| Crystal | Space group | Method | Result | measured |
|---|---|---|---|---|
| ordered Sb2Se0.25S2.75 | #6 | MACE-MPA-0+D3(BJ) (machine-learned potential) | cell volume per atom 24.3 Å3/atom | - |
| graphite (C) | P63/mmc | rVV10 | lattice constant a 2.470 Å; c-axis lattice parameter 6.734 Å | a = 2.461, c = 6.709 Å (graphite) |